{"formula": "cubic B1 N1", "sg": "F-43m", "xc": "MS2", "remark": "doubtful: it includes the strain energy of another functional's geometry", "relative energy vs. the P63/mmc polymorph [meV/atom]": 13.60}